At the r²SCAN+rVV10//rev-vdW-DF2 level, I3Nb [P63/mcm, no. 193] (remark: not checked against measurements; has imaginary modes; open d shells are described poorly without a U) shows a ΔHf(298 K) from Nb(s) and I2(g, 1 bar), harmonic approximation of -0.874 eV per atom.
At the r²SCAN+rVV10//rev-vdW-DF2 level, rutile F2Zn (remark: not checked against measurements) shows a ΔHf(298 K) from Zn(s) and F2(g, 1 bar), harmonic approximation of -2.615 eV per atom.
At the optB88-vdW//rev-vdW-DF2 level, A15 AlNb3 shows an enthalpy of formation at 298 K (harmonic approximation) of -0.172 eV per atom.
At the RPBE//rev-vdW-DF2 level, I8Nb3 [R-3m, no. 166] (remark: not checked against measurements; open d shells are described poorly without a U) shows a ΔHf(298 K) from Nb(s) and I2(g, 1 bar), harmonic approximation of -0.472 eV per atom.
At the RPBE//rev-vdW-DF2 level, RhO2 [P42/mnm] (remark: not checked against measurements; open d shells are described poorly without a U) shows a ΔHf(298 K) from Rh(s) and O2(g, 1 bar), harmonic approximation of -0.593 eV per atom.
According to r²SCAN+rVV10//rev-vdW-DF2, CMo2 [Pbcn, no. 60] (remark: not checked against measurements) has an enthalpy of formation at 298 K (harmonic approximation) of -0.165 eV per atom.
According to r²SCAN+rVV10//rev-vdW-DF2, TaCl5 [C2/m] (remark: not checked against measurements; has imaginary modes) has a ΔHf(298 K) from Ta(s) and Cl2(g, 1 bar), harmonic approximation of -1.635 eV per atom.
At the r²SCAN+rVV10//rev-vdW-DF2 level, tetragonal Al3Zr shows an enthalpy of formation at 298 K (harmonic approximation) of -0.532 eV per atom.
At the rev-vdW-DF2 level, Br2Mo [Cmce, no. 64] (remark: not checked against measurements) shows a ΔHf(298 K) from Mo(s) and Br2(g, 1 bar), harmonic approximation of -0.854 eV per atom.
At the rev-vdW-DF2 level, Al3Pt5 [Pbam, no. 55] shows an enthalpy of formation at 298 K (harmonic approximation) of -0.902 eV per atom.
At the optB88-vdW//rev-vdW-DF2 level, 3R-Cl2Zr (remark: not checked against measurements) shows a ΔHf(298 K) from Zr(s) and Cl2(g, 1 bar), harmonic approximation of -1.923 eV per atom.
According to RPBE//rev-vdW-DF2, CsCl-type RuSi has an enthalpy of formation at 298 K (harmonic approximation) of -0.607 eV per atom.
At the RPBE//rev-vdW-DF2 level, Hf3Al2 [P42/mnm] shows an enthalpy of formation at 298 K (harmonic approximation) of -0.332 eV per atom.
According to RPBE//rev-vdW-DF2, AlB2-type TaB2 [P6/mmm] (remark: not checked against measurements) has an enthalpy of formation at 298 K (harmonic approximation) of -0.644 eV per atom.
According to r²SCAN+rVV10//rev-vdW-DF2, Br4Hf [C2/c, no. 15] (remark: not checked against measurements; has imaginary modes) has a ΔHf(298 K) from Hf(s) and Br2(g, 1 bar), harmonic approximation of -1.802 eV per atom.
At the optB88-vdW//rev-vdW-DF2 level, Cl3Hf [P63/mcm, no. 193] (remark: not checked against measurements; has imaginary modes; open d shells are described poorly without a U) shows a ΔHf(298 K) from Hf(s) and Cl2(g, 1 bar), harmonic approximation of -1.911 eV per atom.